DFT results

Task: estimate the HSE06 with spin-orbit coupling result for Bi4O4Se3 (Amm2, #38).
Answer: CBM k-linear spin-splitting strength (HSE06+SOC) 2.47 eV Å, HSE06-calculated overall uniaxial share of spin polarisation at the conduction band edge 98 %, HSE06 lowest direct band gap minus fundamental band gap, both including spin–orbit coupling 0.07 eV, overall single-axis fraction of the VBM spin texture (HSE06) 99 %, valley splitting Δv of the valence band edge at the HSE06 level 0.000 meV and Rashba-like share of the spin pattern at the bottom of the conduction band (HSE06 hybrid functional) 47 %

Q: What does HSE06 with spin-orbit coupling give for NbCu3Te2Se2 (Cmm2, #35)?
A: The CBM k-linear spin-splitting strength (HSE06+SOC) is 0.17 eV Å, the HSE06-calculated overall uniaxial share of spin polarisation at the conduction band edge is 97 %, the HSE06 lowest direct band gap minus fundamental band gap, both including spin–orbit coupling is 0.61 eV, the overall single-axis fraction of the VBM spin texture (HSE06) is 55 %, the valley splitting Δv of the valence band edge at the HSE06 level is 0.000 meV and the Rashba-like share of the spin pattern at the bottom of the conduction band (HSE06 hybrid functional) is 32 %.

Task: estimate the HSE06 with spin-orbit coupling result for Bi3InSe6 (R3m).
Answer: CBM k-linear spin-splitting strength (HSE06+SOC) 2.39 eV Å, HSE06-calculated overall uniaxial share of spin polarisation at the conduction band edge 50 %, HSE06 lowest direct band gap minus fundamental band gap, both including spin–orbit coupling 0.00 eV, overall single-axis fraction of the VBM spin texture (HSE06) 50 %, valley splitting Δv of the valence band edge at the HSE06 level 0.000 meV and Rashba-like share of the spin pattern at the bottom of the conduction band (HSE06 hybrid functional) 100 %

Q: What does HSE06 with spin-orbit coupling give for CuAu-ordered GaAlAs2 (P-4m2)?
A: The CBM k-linear spin-splitting strength (HSE06+SOC) is 0.10 eV Å, the HSE06-calculated overall uniaxial share of spin polarisation at the conduction band edge is 50 %, the HSE06 lowest direct band gap minus fundamental band gap, both including spin–orbit coupling is 0.10 eV, the valley splitting Δv of the valence band edge at the HSE06 level is 0.000 meV, the Rashba-like share of the spin pattern at the bottom of the conduction band (HSE06 hybrid functional) is 100 % and the Rashba contribution to the spin texture at the valence band edge (HSE06) is 0.00 %.

Q: What does HSE06 with spin-orbit coupling give for Ga5As3Te3 (Pmm2, #25)?
A: The CBM k-linear spin-splitting strength (HSE06+SOC) is 1.611 eV Å, the HSE06-calculated overall uniaxial share of spin polarisation at the conduction band edge is 89 %, the HSE06 lowest direct band gap minus fundamental band gap, both including spin–orbit coupling is 0.01 eV, the overall single-axis fraction of the VBM spin texture (HSE06) is 78 %, the valley splitting Δv of the valence band edge at the HSE06 level is 0.000 meV and the Rashba-like share of the spin pattern at the bottom of the conduction band (HSE06 hybrid functional) is 24 %.